Simulation summary

- H-passivated Ge(100)-2×1 surface made up of H–Ge–Ge–H dimers, band of the antisymmetric C-H stretch of CH3 bonded to N (2 modes per cell) at the reacting site after the step Ge-H* + SiMe3(NMe2) → Ge-NMe2* + SiHMe3, 1.3 nm² supercell: rev-vdW-DF2 (remark: not checked against measurements; the product may have lower forms) IR intensity per cell with the field normal to the surface 9.5 km/mol
- In-Ga-Zn oxide (amorphous, 3:1:2 metal atomic ratio), O atom (bonded to 3 In and 1 Zn; 3.76 Å from the defect) at an O vacancy holding two H (charge +2; as one H on metal and a hydroxyl; the missing O was bonded to 2 In and 1 Ga; nearest metals In at 2.1 Å, In at 2.4 Å, Ga at 2.4 Å, Ga at 3.2 Å and Zn at 3.5 Å): r²SCAN (remark: not checked against measurements; a learned potential made the glass; without the cell's charged background, about 0.2 eV higher per unit of positive charge; with the core hole its sign may differ) initial-state oxygen 1s core-electron binding energy minus its mean value in the film without defects 0.20 eV, initial-state O 1s core-level binding energy shift relative to the same atom in the defect-free structure 0.17 eV
- β-Si3N4 (space group P63/m), C on Si's site next to interstitial O, charge -1, spin 1/2, about C1 symmetry, nucleus: Si with 4 N at 1.71 to 1.75 Å, 1.71 Å from the atom with the most spin: r²SCAN on HSE06 geometries (remark: this charge is never the stable one) ∫(ρ↑ − ρ↓) dV over the atom's Voronoi cell 0.004 electrons
- the gas-phase reaction Ti(OMe)4 + HF → TiF(OMe)3 + MeOH: PBE0-D3(BJ) size of the imaginary frequency along the reaction coordinate at the transition state 376 cm-1, length of the F-H bond being cleaved at the first-order saddle point 1.118 Å, length of the Ti-O bond being cleaved at the first-order saddle point 1.969 Å, O···H separation in the TS structure for the nascent bond 1.217 Å, Ti···F separation in the TS structure for the nascent bond 2.253 Å
- conversion of aqueous [Cd(NH2OH)(H2O)5]²⁺ to [Cd(NH2OH)2(H2O)5]²⁺ by uptake of one NH2OH, ligand, in any protonation state: hydroxylamine: ωB97M-V/SMD//B3LYP-D4 with 12 explicit outer waters (remark: this method missed its lab check; the method's mean absolute error on like measurements is 1.8 log units) log10 of the stability constant at 25 °C 0.8, standard Gibbs energy of reaction (ΔrG°) at 25 °C -4.8 kJ/mol
- an N vacancy in a stack of amorphous Ta2O5 between TiN(001) electrodes, 4.2 Å inside the electrode from interface 1, at a site bonded to 6 Ti, 8.6×10¹³ per cm²: LAK (remark: one site in one model; the oxide holds a little charge at the Fermi level; only its sign was checked against measurements) electron barrier shift (positive for an increase in effective work function) 0.00 eV
- the gas-phase reaction SiCl(CH3)3 + SiH3OSiOSiH3 → Si(CH3)3(SiCl(OSiH3)2), second reactant: a molecular model of a twofold Si, which is a silylene; surface modeled: silica: r²SCAN-D4//ωB97X-D3(BJ) (remark: not checked against measurements) enthalpy barrier at 298 K with respect to the free reactants on the singlet potential energy surface 42.6 kJ/mol
- W (space group Im-3m), Br on W's site: RPBE + defect scattering theory (remark: spin-orbit coupling would change it) residual resistivity per atomic percent in the dilute limit 9.69 μΩ cm per at.%